Computed values

r²SCAN run on palmierite-type Ba3Nb2O8 [R-3m] finished: shear modulus = 28 GPa, Young's modulus = 73 GPa